Computed values

1. ScZrBi (I4/mmm), pair: Sc Zr: PET-MAD, in a cluster expansion on structures that the potential relaxed and DFT didn't (remark: or higher) temperature of full disorder by a learned potential's cluster expansion 4000 K